Calculated properties

adjacent in-plane (O_Te)2 pair in free-standing monolayer 2H-MoTe₂ | rev-vdW-DF2 (remark: not checked against measurements) | neutral defect formation energy referenced to O₂ gas and solid Te: -3.77 eV
a-ZrO₂ on a-Al₂O₃, O atom (bonded to 1 H at 0.98 Å and 2 Zr at 2.21 to 2.31 Å; bonded to the added H; 5.4 Å into the amorphous ZrO2 from the interface) at interstitial H (charge +1; 5.1 Å into the amorphous ZrO2 from the interface) in a stack | HSE (remark: one small model of the interface; includes a wider rearrangement of the stack) | q_O (IAO, ground state): -0.82 e
bixbyite In₂O₃(001) capped with amorphous Al₂O₃, O atom (bonded to 3 Al at 1.73 to 1.90 Å; 2.2 Å from the defect's centre; 2.4 Å into the amorphous Al2O3 from the interface) at an O vacancy (charge 0; 1.9 Å into the amorphous Al2O3 from the interface) in a stack | r2SCAN ΔSCF on HSE06 geometries (remark: atoms' shifts narrowly missed their lab check; one small model of the interface) | ΔBE (O 1s, same atom, with defect minus without): -0.17 eV
amorphous In-Ga-Zn-O (In:Ga:Zn = 2:3:1), O atom (bonded to 2 Ga and 1 Zn; 3.12 Å from the defect) at an O vacancy holding two H (charge 0; as two H on metals; the missing O was bonded to 1 In, 2 Ga and 1 Zn; nearest metals Ga at 2.0 Å, Ga at 2.2 Å, In at 2.3 Å, Zn at 2.8 Å and Ga at 3.4 Å) | LAK on r2SCAN geometries (remark: such values missed their lab check; a learned potential made the glass) | ¹⁷O quadrupolar coupling constant C_Q: 5.27 MHz
first transition state in the aqueous cleavage of the Ta-N bond of TaO(OH)₂-NHTaO(OH)₂ (a cluster model of the oxidised surface of a nitride of Ta) by HF, 3 further explicit waters, etchant at 1 mol/L, a path on which the metal first binds the new group; at this point: Ta-F forms and H transfer | ωB97M-V/SMD//B3LYP-D4 | Wiberg bond order (WBO) of the tantalum–nitrogen bond to the leaving group: 0.44 | Wiberg bond index of the forming Ta–F bond: 0.06
homogeneous gas-phase reaction in which SiH(CH₃)₂(N(CH₃)₂) exchanges a ligand with AlH₃ to yield SiH₂(CH₃)(N(CH₃)₂) and AlH₂(CH₃) | ωB97M-V//ωB97X-D3(BJ) | Eckart κ(T) for the highest transition state at T = 100 °C: 1 | Eckart κ(T) for the highest transition state at T = 200 °C: 1 | Eckart κ(T) for the highest transition state at T = 300 °C: 1 | Eckart κ(T) for the highest transition state at T = 400 °C: 1
alpha-quartz SiO2 (P3221), B on Si's site next to interstitial K, charge +1, spin 1/2, about C1 symmetry, nucleus: O with 1 Si at 1.65 Å and 1 K at 2.44 Å, with the most spin | HSE | smallest-magnitude principal value of the ¹⁷O hyperfine tensor: 92.4 MHz | ¹⁷O A-tensor eigenvalue of intermediate magnitude: 94.1 MHz | largest-magnitude principal value of the ¹⁷O hyperfine tensor: -306 MHz | core correction A1c to the ¹⁷O Fermi-contact hyperfine coupling: 111 MHz
amorphous In-Ga-Zn-O (In:Ga:Zn = 10:1:1), O atom (bonded to 3 In and 1 Ga; 2.85 Å from the defect) at interstitial H (charge -1; as a hydroxyl; nearest metals In at 2.5 Å, In at 2.7 Å, In at 2.8 Å, Ga at 2.8 Å and Ga at 2.9 Å) | r²SCAN (remark: not checked against measurements; a learned potential made the glass; it may ionize in a larger cell; metals trap two of the electrons, and in HSE06 such forms are almost never as stable as charge +1; without the cell's charged background, about 0.2 eV higher per unit of positive charge; with the core hole its sign may differ) | initial-state O 1s binding energy relative to the average for oxygen in the defect-free film: -0.55 eV | defect-induced initial-state shift in the O 1s binding energy of the same atom: -0.59 eV
solution-phase hydrolysis, assisted by acetic acid, of the Si-N bond of Si(NH₂)₃-N(SiH₃)₂ as a cluster model of silicon nitride, 3 added explicit waters, c(etchant) = 1 mol/L, along the associative path | PBE0-D3(BJ)/SMD//B3LYP-D4 (remark: this method missed its lab check; the change with temperature is unreliable; probably overstates the barrier, as another protonated group would leave first; ωB97M-V's Si-N barriers are far below those from measured etch rates) | log10 of the reaction rate per bond in 1/s from the Eyring equation at 80 °C with 1 M etchant: 4.0
lone Mo adatom at a square-microfaceted A step on Au(111) | GGA-PBEsol (remark: the same calculation in r2SCAN+rVV10 missed its lab check on metal adatoms; the adatom is metastable, as it's lower once it enters or rearranges the surface) | adatom adsorption energy at the lower step edge, referenced to the isolated atom (negative if bound): -4.038 eV
pristine GaN(101̄0), Si atom (in C2H7Si; bonded to H and 2 C, and to N of the surface) of reacted SiHMe3 (split into C2H7Si (on N) and CH3 (on Ga)), adsorption density 1.01 nm⁻² | PBEsol ΔSCF on r2SCAN+rVV10 geometries (remark: its lab check passed, but had no case like this; other products may be lower) | EB(Si 2p3/2) (adsorbate-free surface E_vac = 0, calibrated to one experimental line): 106.03 eV
t-phase Hf₀.₅Zr₀.₅O₂ (space group P42/nmc) with 3.12 cation% Ge and 3.12 cation% Ce, σ = 0, single SQS configuration, Hf₁₅Zr₁₅GeCeO₆₄ | r2SCAN+rVV10 (remark: this method missed its lab check; functionals disagree widely) | mean static k value at fixed strain: 50.5 | minimum principal static dielectric constant (clamped, constant strain): 19.4 | middle principal static relative permittivity at fixed strain: 64.5 | highest principal static relative permittivity at constant strain: 67.5
gaseous TeCl(NiPr2), name: chloro(diisopropylamido)tellurium | ωB97M-V without VV10//ωB97X-D3(BJ) (remark: not checked against measurements) | static isotropic electronic polarizability α_iso: 20.3 Å3
gas-phase ion-pair formation e⁻ + SnCl3(hfac) → SnCl3⁺ + hfac⁻ + e⁻, hfac: hexafluoroacetylacetonato | PBE0-D3(BJ)//ωB97X-D3(BJ) (remark: not checked against measurements) | minimum energy thermochemically required for the reaction at 0 K: 7.63 eV
reaction Sc(acac)3(g) + SiH2I2(g) → ScSi(s) + 9/2 C2H2(g) + 6 CO(g) + 7 H2(g) + 2 I(g), acac: acetylacetonate | optB88-vdW//rev-vdW-DF2 (remark: this method missed its lab check, putting depositions too far uphill) | reaction energy from total electronic energies: 27.99 eV | thermodynamic driving force as ΔG of reaction at 200 °C, each gas at 1 bar: 14.07 eV | thermodynamic driving force as ΔG of reaction at 300 °C, each gas at 1 bar: 11.61 eV | thermodynamic driving force as ΔG of reaction at 400 °C, each gas at 1 bar: 9.14 eV
hydrogenated amorphous silicon carbide (SiC:H) with 42% H (modelled as Si40C44H60), reaction Si-Si + CH3OH → Si-OCH3 + H-Si of one molecule with one Si-Si bond, at one 2.47 Å bond picked as typical, with the attacked Si bonded to 3 C and 1 Si, and the leaving Si to 3 C and 1 Si at angles of 94°, 119° and 126° to the bond | PBE0-D3(BJ) on r2SCAN+rVV10 geometries (remark: barely checked against measurements; the glass is a bond-switching model; probably about 0.2 eV too low, to judge by coupled cluster on molecules) | transition-state energy relative to the gas-phase molecule and pristine glass: 2.82 eV | activation energy relative to the molecule's lowest-energy state next to the bond: 1.00 eV
uncovered (110) face of molybdenum, band of the symmetric Mo-C stretch of CH3 bonded to three Mo (one mode per cell) at the reacting site after the step AlMe3 → AlMe2* + Me*, lateral cell size 1.1 nm² | r2SCAN+rVV10 (remark: such values missed their lab check in r2SCAN+rVV10; the product may have lower forms) | ω_harm: 407 cm^-1 | harmonic frequency of the deuterated isotopologue (D replacing H): 393 cm^-1
the reactant complex of the gas-phase ligand exchange RuF5 + GeH4 → RuHF4 + GeH3F, quartet | ωB97M-V//ωB97X-D3(BJ) (remark: not checked against measurements) | ΔH(298 K) relative to separated reactants: -73.1 kJ mol⁻¹
GaP (space group F-43m) doped with S to 1.5×10²¹ cm⁻³ (6.25% substitution of P), periodic dopants in the neutral charge state, lattice vectors of the r2SCAN-relaxed undoped host, spin-orbit effects omitted | r²SCAN (remark: not checked against measurements; the sampled k-points may miss some valleys) | height of the Fermi level above the conduction band bottom in the undoped crystal with the same free-electron density and a uniform neutralising background: 0.313 eV
(Zn, Si)-codoped w-AlN with Zn on 16.7% and Si on 16.7% of cation sites, (0001) film, biaxial strain ε = +2%, one Al₃₂Zn₈Si₈N₄₈ quasirandom cell, lowest-lying unconstrained +P to −P path found, 48 f.u. | GGA-PBEsol (remark: not checked against measurements) | polarisation switching barrier: 85.5 meV per formula unit
the reaction Ru(tmm)(CO)3* → Ru(CH2C(CH)CH2)(CO)3* + H* on Al-terminated RuAl(100) precovered with 1.9 tmm per nm², 1.61 nm² cell, tmm: trimethylenemethane | harmonic transition-state theory on RPBE//rev-vdW-DF2 (remark: may be too fast, as any rise to the separated fragments isn't counted; the reactant is unbound in this method, so this means little) | log10 kf(200 °C) in s⁻¹: 6.8 | log10 kf(300 °C) in s⁻¹: 8.1 | log10 kf(400 °C) in s⁻¹: 9.0
cubic diamond (carbon), boron at an interstitial site (Bᵢ), N↑ − N↓ equivalent to 0 μB at q = -1 and 1 μB at q = -2, higher-lying local minimum at q = -1 | r²SCAN (remark: the same atoms are lower as another defect; one charge would lose its carrier to a band; such energies were too low in their lab check) | vertical optical ionization energy, electron to the conduction band, initial charge state -2: 0.17 eV | vertical optical emission energy, defect to valence band, charge -2 before capture: 4.19 eV
Nb grain-boundary diffusion in the (112̄1)[11̄00] symmetric tilt GB of HCP Ru | RPBE (remark: the same calculation in r2SCAN missed its lab check) | energy barrier for migration along [11̄00] of the pair formed by Nb on a Ru site and a Ru vacancy: 1.45 eV | energy barrier for migration along [112̄6̄] of the pair formed by Nb on a Ru site and a Ru vacancy: 1.45 eV
SiO2 on Si0.5Ge0.5(001) strained to Si, Si dangling bond (backed by two Si and one Ge, a centre of the Pb family) near the interface, 0.9 Å into the Si0.5Ge0.5 from interface 1, total charge 0, reaction: Si-H → bare Si + H in a nearby bond | RPBE (remark: one path at one site in one model; more than one step, with one saddle converged; the same calculation in HSE06 missed its lab check) | forward energy barrier: 2.31 eV
decomposition CHCHCHCHCHCCHCH* → CHCHCCHCH* + CHCHCH* on CuAl(001) in its η2 phase (Al/Cu-terminated, axes b < c < a) | r2SCAN+rVV10//rev-vdW-DF2 (remark: not checked against measurements) | ΔE of reaction with adsorbates at infinite separation: -0.41 eV
non-crystalline In-Ga oxide of metal composition In:Ga = 1:5, Ga atom (bonded to 4 O; 3.65 Å from the defect) at an O vacancy holding one H (charge -1; as H on metal; the missing O was bonded to 1 In and 2 Ga; nearest metals Ga at 1.6 Å, Ga at 2.0 Å, In at 2.2 Å, Ga at 3.3 Å and Ga at 3.3 Å) | HSE06 on r2SCAN geometries (remark: such values missed their lab check; a learned potential made the glass; metals trap two of the electrons, and in HSE06 such forms are almost never as stable as charge +1) | C_Q(⁷¹Ga): 8.3 MHz
non-crystalline In-Zn oxide of metal composition In:Zn = 1:2, In atom (with a share of the trapped electrons; neighbours O at 2.08, 2.19 and 2.26 Å; nearest metal Zn at 2.62 Å; 3.16 Å from the defect) at interstitial H (charge -1; as a hydroxyl; nearest metals Zn at 2.4 Å, Zn at 2.5 Å, Zn at 2.5 Å, Zn at 2.5 Å and In at 3.1 Å) | r²SCAN (remark: a learned potential made the glass; it may ionize in a larger cell; metals trap two of the electrons, and in HSE06 such forms are almost never as stable as charge +1; includes a lasting rearrangement of the glass) | sphere-projected s population difference for the same atom (defective minus defect-free): 0.20
gaseous ScCl2I, name: dichloroiodoscandium | G0W0@ωB97X-D3(BJ)//ωB97X-D3(BJ) (remark: not checked against measurements) | negative of the energy of occupied level 7 relative to vacuum, counted from the highest, degenerate levels grouped: 20.9 eV | negative of the energy of occupied level 8 relative to vacuum, counted from the highest, degenerate levels grouped: 24.5 eV
zincblende boron phosphide (F4̄3m, cubic), vanadium substitutional on boron | HSE (remark: this method missed its lab check) | only thermodynamically stable charge state: 0.00 e
reaction 12 HfCpCl3(g) + SiCl4(g) → Hf2Si(s) + 10 HfCl4(g) + 30 C2H2(g) | optB88-vdW//rev-vdW-DF2 (remark: this method missed its lab check, putting depositions too far uphill) | reaction energy from total electronic energies: 73.46 eV | thermodynamic driving force as ΔG of reaction at 200 °C, each gas at 1 bar: 48.95 eV | thermodynamic driving force as ΔG of reaction at 300 °C, each gas at 1 bar: 44.47 eV | thermodynamic driving force as ΔG of reaction at 400 °C, each gas at 1 bar: 39.96 eV
Zr(NEtMe)4 adsorbed on Ge(100)-(2×1), with one Cl on each dimer atom, molecularly adsorbed at 0.39 per nm² | rev-vdW-DF2//r2SCAN+rVV10 (remark: not checked against measurements; the gap nearly closes, so it's sensitive to the cell and method; at best metastable, as a reacted form is lower in r2SCAN+rVV10) | adsorption energy (negative if bound): -0.71 eV
hydroxylated anatase TiO₂(001) with 4.7×10¹⁴ cm⁻² terminal OH groups, reaction O-H* + Si2Cl6 → O-Si(SiCl3)Cl2* + HCl (first ligand exchange; SiCl3 = trichlorosilyl), 1.28 nm² slab cell | transition-state theory on r2SCAN+rVV10 (remark: this method missed its lab check on barriers; other bonds change too; the saddle may be that of another motion) | base-10 logarithm of the rate constant (s⁻¹) at 300 °C, with an intermediate as the initial state: 8.3 | base-10 logarithm of the rate constant (s⁻¹) at 400 °C, with an intermediate as the initial state: 9.0